MACE-MPA-0 (machine-learned potential) run on As2 Pt1 in C2/c, #15 finished: VRH shear modulus G = 51.80 GPa, Hill-averaged Young's modulus = 134.8 GPa, Γ-point frequency of the computational cell's topmost phonon branch = 269.2 cm⁻¹, Voigt-Reuss-Hill Poisson ratio ν_VRH = 0.301, polycrystalline longitudinal sound velocity = 4.424 km s⁻¹, transverse elastic wave velocity in the polycrystal = 2.362 km s⁻¹
r2SCAN+D4 run on Ga1 Se1, two-dimensional structure, double layer, interlayer rotation 180°, Se–Se eclipsed across the interface finished: computed energy gap = 2.1 eV